| crystal | symmetry | functional | result |
|---|---|---|---|
| TlTmTe2 | R-3m | r2SCAN+rVV10 | minimum Tm–Te interatomic distance 3.04 Å; minimum Tl–Te interatomic distance 3.43 Å |
| monoclinic Li₂Sn(OH)₆·2H₂O | P2₁/c, no. 14 | r2SCAN+rVV10 | minimum O–H interatomic distance 0.98 Å; minimum Li–O interatomic distance 1.93 Å; minimum Sn–O interatomic distance 2.06 Å |
| monoclinic Sr₃Be₂O₅ | P2₁/c, no. 14 | r2SCAN | minimum Be–O interatomic distance 1.55 Å; minimum Sr–O interatomic distance 2.49 Å |
| TlSmSe2 | R-3m | r2SCAN+rVV10 | minimum Sm–Se interatomic distance 2.92 Å; minimum Tl–Se interatomic distance 3.30 Å |
| Sr2RuH6 | Fm-3m | r2SCAN | minimum Ru–H interatomic distance 1.72 Å; minimum Sr–H interatomic distance 2.69 Å |
| GdP | Fm-3m | r2SCAN | minimum Gd–P interatomic distance 2.87 Å |
| scacchite (MnCl₂) | - | r2SCAN+U+rVV10 | minimum Mn–Cl interatomic distance 2.54 Å |
| tetragonal ScMn₂Ga₅ | I4/mmm, no. 139 | r2SCAN | minimum Mn–Ga interatomic distance 2.60 Å; minimum Sc–Ga interatomic distance 2.81 Å |
| LiHF2 | R-3m | r2SCAN | minimum H–F interatomic distance 1.13 Å; minimum Li–F interatomic distance 2.01 Å |
| monoclinic NaZn(SO₄)F | C2/c, no. 15 | r2SCAN | minimum S–O interatomic distance 1.48 Å; minimum Zn–F interatomic distance 1.92 Å; minimum Na–F interatomic distance 2.16 Å |
| trigonal NiIr₂F₉ | P321, no. 150 | r2SCAN+U | minimum Ir–F interatomic distance 1.94 Å; minimum Ni–F interatomic distance 2.03 Å |
| In3SbS2 | Pmn21 | r2SCAN+rVV10 | minimum In–S interatomic distance 2.57 Å; minimum In–Sb interatomic distance 2.89 Å |
| SnMoF6 | C2/m | r2SCAN+U | minimum Mo–F interatomic distance 1.95 Å; minimum Sn–F interatomic distance 2.33 Å |
| hexagonal LiCdBO₃ | - | r2SCAN | minimum B–O interatomic distance 1.38 Å; minimum Li–O interatomic distance 1.92 Å; minimum Cd–O interatomic distance 2.22 Å |
| monoclinic TiGe₂O₆ | C2/c, no. 15 | r2SCAN | minimum Ge–O interatomic distance 1.73 Å; minimum Ti–O interatomic distance 1.82 Å |
| cubic Laves phase YbPt₂ | - | r2SCAN | nearest-neighbour Pt–Pt distance 2.69 Å; minimum Yb–Pt interatomic distance 3.16 Å |
| orthorhombic SrPtO₃ | Cmcm, no. 63 | r2SCAN | minimum Pt–O interatomic distance 2.03 Å; minimum Sr–O interatomic distance 2.44 Å |
| triclinic Na₄CoO₄ | P1̄, no. 2 | r2SCAN+U | minimum Co–O interatomic distance 1.79 Å; minimum Na–O interatomic distance 2.28 Å |
| tetragonal MgAu₂O₄ | I4₁/a, no. 88 | r2SCAN | minimum Au–O interatomic distance 2.01 Å; minimum Mg–O interatomic distance 2.13 Å |
| trigonal SrGaGeH | P3m1, no. 156 | r2SCAN | minimum Ga–H interatomic distance 1.73 Å; minimum Sr–H interatomic distance 2.48 Å; minimum Ga–Ge interatomic distance 2.50 Å |
| LiBeBO3 | P-1 | r2SCAN | minimum B–O interatomic distance 1.35 Å; minimum Be–O interatomic distance 1.57 Å; minimum Li–O interatomic distance 1.87 Å |
| tetragonal CuMnSbO₆ | P4₂nm, no. 102 | r2SCAN+U | minimum Mn–O interatomic distance 1.88 Å; minimum Cu–O interatomic distance 1.96 Å; minimum Sb–O interatomic distance 1.97 Å |
| orthorhombic Si₂(CN₂)N₂ | Aea2, no. 41 | r2SCAN | minimum C–N interatomic distance 1.20 Å; minimum Si–N interatomic distance 1.69 Å |
| trigonal WMoSeS₃ | P3m1, no. 156 | r2SCAN+rVV10 | minimum Mo–S interatomic distance 2.41 Å; minimum W–S interatomic distance 2.41 Å; minimum Mo–Se interatomic distance 2.51 Å |
| monoclinic La₂N₂Se | C2/c, no. 15 | r2SCAN | nearest-neighbour N–N distance 1.38 Å; minimum La–N interatomic distance 2.29 Å; minimum La–Se interatomic distance 3.09 Å |
| Ba2YbSbO6 | Fm-3m | r2SCAN | minimum Sb–O interatomic distance 1.99 Å; minimum Yb–O interatomic distance 2.20 Å; minimum Ba–O interatomic distance 2.96 Å |
| orthorhombic TaO₂F | Imma, no. 74 | r2SCAN | minimum Ta–O interatomic distance 1.88 Å; minimum Ta–F interatomic distance 2.11 Å |
| monoclinic BaMn₃(P₂O₇)₂ | P2₁/c, no. 14 | r2SCAN+U | minimum P–O interatomic distance 1.51 Å; minimum Mn–O interatomic distance 2.16 Å; minimum Ba–O interatomic distance 2.72 Å |
| LiNiPO4 | Cmcm | r2SCAN+U | minimum P–O interatomic distance 1.52 Å; minimum Li–O interatomic distance 1.92 Å; minimum Ni–O interatomic distance 2.02 Å |
| monoclinic Li₂CoSnS₄ | Pc, no. 7 | r2SCAN | minimum Co–S interatomic distance 2.29 Å; minimum Sn–S interatomic distance 2.41 Å; minimum Li–S interatomic distance 2.43 Å |
| BiMnSe2I | C2/m | r2SCAN+rVV10 | minimum Mn–Se interatomic distance 2.64 Å; minimum Bi–Se interatomic distance 2.72 Å; minimum Mn–I interatomic distance 2.85 Å |
| CuGaS2 | Pmn21 | r2SCAN | minimum Ga–S interatomic distance 2.19 Å; minimum Cu–S interatomic distance 2.27 Å |